Simulation summary

1. Hg4BeTe5 in I-4, tetragonal: MS1 mean atomic volume 31.7 Å³ per atom
2. MgLa3N in P4/mmm, tetragonal: PBEsol (remark: without LO-TO splitting) maximum zone-center phonon frequency (no LO-TO splitting) 391 cm-1
3. Zn3MgS2Se2 in R3m, rhombohedral: PBEsol mean atomic volume 21.6 Å³ per atom
4. AlGa2Ni3 in P4/mmm, tetragonal: r2SCAN length of lattice vector a 2.878 angstrom, c lattice constant 8.582 angstrom, density 8.000 g/cm^3, mean NN distance 2.486 angstrom, mean bond length at the Al site for 8-fold coordination 2.483 angstrom